| Crystal | Symmetry | Method | Remark | Energy of mixing from MgY2 and MgLu2 in the R32 structure [meV/atom] |
|---|---|---|---|---|
| Lu3YMg2 | #5 | r2SCAN+rVV10 | doubtful: it includes the strain energy of another functional's geometry | 6.631 |